DFT results

formula	system	theory	remark	initial-state part of the Zn 2p shift (relative to the same atom without the defect) [eV]	final-state (screening) part of the Zn 2p shift (relative to the same atom without the defect) [eV]
a-Al₂O₃ on a-InGaZn₄O₇	Zn atom (bonded to 4 O at 1.98 to 2.22 Å; 2.5 Å from the defect's centre; 1.2 Å into the amorphous Al2O3 from the interface) at N on O's site with added H (charge +5; spin moment 1 μB; 1.1 Å into the amorphous InGaZn4O7 from the interface) in a stack	PBEsol ΔSCF on HSE06 geometries	atoms' shifts narrowly missed their lab check; one small model of the interface; includes a wider rearrangement of the stack; atoms move off their sites	1.80	0.09